Computed values

FE PbTiO<sub>3</sub> (tetragonal, P4mm, (001) orientation) contacted on both sides by VN(001) electrodes shorted together, 16 cation planes thick, ending in TiO2 below and PbO above, rock-salt VN strained to fit the film, abrupt single-domain model, at the top electrode; r2SCAN+rVV10 (remark: this method missed its lab check; the electrode is strained by up to 5.3%; sensitive to spin; carriers spilled into the film in r2SCAN+rVV10, so barriers and fields reflect a pinned band edge, not the interface; sensitive to the k-mesh; includes any change in the interface's bonding); λ<sub>eff</sub> -0.003 Å